r²SCAN shifted to the HSE06 gap predicts that KNO (C2/m) has a calculated absorption onset relative to the band gap of 0.22 eV, a direct absorption onset at α = 10 μm⁻¹ of 4.62 eV, a direct absorption coefficient at 589 nm of 0.00 per μm and an ideal solar cell efficiency for a 0.5 μm thick absorber with direct absorption only of 0.0 %.
r²SCAN+rVV10 shifted to the HSE06 gap predicts that AuGaTe (P2_1/c, monoclinic) has a calculated absorption onset relative to the band gap of 0.33 eV, a direct absorption onset at α = 10 μm⁻¹ of 1.35 eV, a direct absorption coefficient at 589 nm of 40 per μm and an ideal solar cell efficiency for a 0.5 μm thick absorber with direct absorption only of 13.2 %.
r²SCAN+rVV10 shifted to the HSE06 gap gives Cs2PuI2Br4 (I4/mmm, tetragonal) a calculated absorption onset relative to the band gap of 0.46 eV, a direct absorption onset at α = 10 μm⁻¹ of 2.81 eV, a direct absorption coefficient at 589 nm of 0.00 per μm and an ideal solar cell efficiency for a 0.5 μm thick absorber with direct absorption only of 13.1 %.
r²SCAN+rVV10 shifted to the HSE06 gap gives CaCdSbI (R-3m) a calculated absorption onset relative to the band gap of 0.53 eV, a direct absorption onset at α = 10 μm⁻¹ of 2.55 eV, a direct absorption coefficient at 589 nm of 4.9 per μm and an ideal solar cell efficiency for a 0.5 μm thick absorber with direct absorption only of 16.8 %.
r²SCAN shifted to the HSE06 gap gives SrLa7Cu3ZnO16 (P1, triclinic) a calculated absorption onset relative to the band gap of 0.28 eV, a direct absorption onset at α = 10 μm⁻¹ of 0.79 eV, a direct absorption coefficient at 589 nm of 14 per μm and an ideal solar cell efficiency for a 0.5 μm thick absorber with direct absorption only of 9.6 %.
r²SCAN+rVV10 shifted to the HSE06 gap gives RbCmTe4 (P4/nbm, tetragonal) a calculated absorption onset relative to the band gap of 0.84 eV, a direct absorption onset at α = 10 μm⁻¹ of 1.84 eV, a direct absorption coefficient at 589 nm of 21 per μm and an ideal solar cell efficiency for a 0.5 μm thick absorber with direct absorption only of 13.3 %.
r²SCAN shifted to the HSE06 gap predicts that GaAl2As3 (Cc, monoclinic) has a calculated absorption onset relative to the band gap of 0.32 eV, a direct absorption onset at α = 10 μm⁻¹ of 3.10 eV, a direct absorption coefficient at 589 nm of 0.00 per μm and an ideal solar cell efficiency for a 0.5 μm thick absorber with direct absorption only of 11.9 %.
r²SCAN+rVV10 shifted to the HSE06 gap gives Sr5Ca3Te8 (R-3m) a calculated absorption onset relative to the band gap of 0.86 eV, a direct absorption onset at α = 10 μm⁻¹ of 3.35 eV, a direct absorption coefficient at 589 nm of 0.00 per μm and an ideal solar cell efficiency for a 0.5 μm thick absorber with direct absorption only of 2.0 %.
r²SCAN+rVV10 shifted to the HSE06 gap predicts that C16H8F3NS3 (P-1, triclinic) has a calculated absorption onset relative to the band gap of 0.21 eV, a direct absorption onset at α = 10 μm⁻¹ of 3.25 eV, a direct absorption coefficient at 589 nm of 0.00 per μm and an ideal solar cell efficiency for a 0.5 μm thick absorber with direct absorption only of 8.3 %.
r²SCAN+rVV10 shifted to the HSE06 gap gives Tl3Nd2ErSe6 (C2/m, monoclinic) (remark: 4f levels left out) a calculated absorption onset relative to the band gap of 1.01 eV, a direct absorption onset at α = 10 μm⁻¹ of 3.38 eV, a direct absorption coefficient at 589 nm of 0.00 per μm and an ideal solar cell efficiency for a 0.5 μm thick absorber with direct absorption only of 5.6 %.
r²SCAN+rVV10 shifted to the HSE06 gap gives CsBa2US5 (Immm, orthorhombic) a calculated absorption onset relative to the band gap of 0.29 eV, a direct absorption onset at α = 10 μm⁻¹ of 2.99 eV, a direct absorption coefficient at 589 nm of 0.00 per μm and an ideal solar cell efficiency for a 0.5 μm thick absorber with direct absorption only of 10.8 %.
r²SCAN+rVV10 shifted to the HSE06 gap gives C10H9Cl2N3O5 (P-1) a calculated absorption onset relative to the band gap of 0.01 eV, a direct absorption onset at α = 10 μm⁻¹ of 3.20 eV, a direct absorption coefficient at 589 nm of 7.1 per μm and an ideal solar cell efficiency for a 0.5 μm thick absorber with direct absorption only of 15.0 %.